Computed values

crystal & space group & system & functional & remark & σn (direct multiphonon, 300 K, q = +1) [cm²] \\
\hline
wurtzite GaN & P63mc & Sc_Ga-F_N complex, net spin 1 μB at charge +1 and 0 μB at charge 0 & DD-r2SCAN + one-dimensional multiphonon theory with HSE06 coupling & one charge is never the lowest (negative U); it has rearranged away from the named sites; near or past the s-wave limit, so it only shows fast capture; such values missed their lab check badly, and real capture can be far faster & 1.9e-12 \\